Computed values

When NaBa4Ru3O12 in P63mc is calculated with r²SCAN, the hole effective mass in the ab plane is 13 m₀.

When LiCaBO3 in Pbca, orthorhombic is calculated with r²SCAN, the effective mass of holes in the b direction is 1.6 m₀, the m_h* (∥ a) is 4.8 m₀ and the c-axis hole effective mass is 10 m₀.

When lead chromium osmium oxide (PbCrOsO6) in P312, trigonal is calculated with r²SCAN, the hole effective mass in the ab plane is 7.5 m₀ and the c-axis hole effective mass is 35 m₀.

We ran r²SCAN on Ca2(O2)Cl3 in C2/m, monoclinic and found that its c-axis hole effective mass is 6.8 m₀ and its effective mass of holes in the b direction is 38 m₀.